Calculated properties

[r²SCAN] Y₆Ag₄AlGa (I4/mmm, tetragonal): V/N = 23.6 A^3/atom
[GGA-PBEsol] Ti₄SiC₂ (Cmcm, orthorhombic): V/N = 12.4 A^3/atom
[LDA] CaZnSi (P63/mmc): V/N = 19.6 A^3/atom
[r²SCAN] CdAl₄SbP₃Se (Pm, monoclinic): V/N = 23.5 A^3/atom
[r²SCAN] TaNb₉ (P4/mmm, tetragonal): V/N = 18.0 A^3/atom
[PET-OMat-S (machine-learned potential)] Cd3ZnS4 (Cm): V/N = 24.6 A^3/atom
[r2SCAN+D3(BJ)] CuCd₂InSe₄ (Cm, monoclinic): V/N = 26.2 A^3/atom
[GGA-PBEsol] Si₄CSn₃ (Cm, monoclinic): V/N = 20.1 A^3/atom
[r²SCAN] Hf4GaAsN2 (P-6m2): V/N = 15.3 A^3/atom
[r2SCAN+SOC] TiVMo₂N₄ (P6̄m2, hexagonal): V/N = 9.5 A^3/atom
[HSE] Cs₂MgZnAg₂S₄ (C222, orthorhombic): V/N = 27.7 A^3/atom
[r²SCAN] Cd₂SiGeP₃As (P1, triclinic): V/N = 22.5 A^3/atom
[GGA-PBEsol] La₃YCo₂In₂ (Cm, monoclinic): V/N = 25.1 A^3/atom
[MACE-MPA-0 (machine-learned potential)] Ca₃MnGa₃Ge₂ (P6̄2m, hexagonal): V/N = 21.3 A^3/atom
[r²SCAN] Zn₄RuO₆ (R3̄c, rhombohedral): V/N = 11.7 A^3/atom
[BEEF-vdW] Ni₈B₃C (P422, tetragonal): V/N = 8.8 A^3/atom
[r²SCAN] Fe₃Pd₂Ni₂ (P1̄, triclinic): V/N = 12.6 A^3/atom
[r2SCAN-L] Ba₂AgO₄ (I4/mmm, tetragonal): V/N = 16.3 A^3/atom
[rev-vdW-DF2] Ga₄TeSe₂S (Pm, monoclinic): V/N = 25.8 A^3/atom
[MACE-MPA-0 (machine-learned potential)] vanadium(IV) sulfide (P4₂/mnm, tetragonal): V/N = 17.2 A^3/atom
[GGA-PBEsol] Ti4C3Bi (R-3m): V/N = 12.8 A^3/atom
[r2SCAN+rVV10] CaMnIrGe2 (I-4m2): V/N = 17.6 A^3/atom
[WC] niobium monoselenide (P6̄m2, hexagonal): V/N = 17.9 A^3/atom
[r²SCAN] CoNiSi₂ (Pmc2₁, orthorhombic): V/N = 11.7 A^3/atom